| Formula | System | Theory | Remark | Change in apparent activation energy relative to the clean surface, both measured from the gas phase [eV] |
|---|---|---|---|---|
| reaction HCOOH* → COOH* + H* on Ru(10-15) precovered with 0.6 p-cymene per nm² | 1.69 nm² cell, cymene: p-cymene | optB88-vdW//rev-vdW-DF2 | the same calculation in rev-vdW-DF2 missed its lab check on clean surfaces' barriers; the search may have missed a lower arrangement of the layer; the clean surface was searched harder than the layer; the clean surface's value is doubtful; the clean surface's cell may differ in width | 0.14 |
| the reaction SiH4* → SiH3* + H* on Mo(110) precovered with 2.7 N(CH3)2 per nm² | 1.12 nm² cell | rev-vdW-DF2 | this method missed its lab check on clean surfaces' barriers; the clean surface's value is doubtful | -0.07 |
| reaction Rh(acac)(CO)2* → Rh(CH3C(O)CHC(CH2)O)(CO)2* + H* on Rh(211) precovered with 1.7 acac per nm² | 1.78 nm² cell, acac: acetylacetonate | optB88-vdW//rev-vdW-DF2 | the same calculation in rev-vdW-DF2 missed its lab check on clean surfaces' barriers; it binds differently on the clean surface | 1.32 |
| reaction IrCp(CO)2* + O* → Ir(CO)2* + cyclo[CH(O)CHCHCHCH]* on Ir(211) precovered with 7.7 O per nm² | 1.82 nm² of surface per periodic cell | RPBE//rev-vdW-DF2 | a lower path, on which other bonds change too, may exist; only an estimate, as no saddle converged; the clean surface's cell may differ in width; the clean surface's value is doubtful | 4.62 |